Computed values

[rVV10] HfZr2SSe5 (Cm, No. 8) (remark: doubtful): effective mass of electrons = 0.52 m_0
[HISS] Cu2CdSnTe2S2 (Fmm2): effective mass of electrons = 0.15 m_0